r2SCAN+rVV10 gives tetragonal double perovskite CdO₆Sr₂W a formation energy per atom of -2.7 eV per atom.
r²SCAN gives copper scandium sulfide (Cu₃ScS₃) (R3̄, #148) a crystal density of 4.85 g/cm³, an energy above the lowest-energy combination of other phases of 10 meV atom⁻¹ and a cohesion energy of 4.45 eV per atom.
r²SCAN predicts that barium lanthanum zinc oxide (BaLa₂ZnO₅) (I4/mcm, #140) has an incompressibility of 118 GPa.
PBEsol, harmonic gives MgO₇S₂ (C2, #5) a lowest zone-centre optic phonon wavenumber calculated with PBEsol (negative when imaginary) of 96 1/cm, a PBEsol wavenumber of the highest mode at q = 0 with no LO-TO correction of 1300 1/cm, a lowest phonon frequency at cell-doubling q-points (PBEsol, negative if imaginary) of 29 1/cm, a PBEsol minimum phonon frequency ω_min (negative if imaginary, otherwise set to 0) of 0 1/cm, a maximum phonon frequency (PBEsol) of 1371 1/cm and an average phonon wavenumber in GGA-PBEsol of 521 1/cm.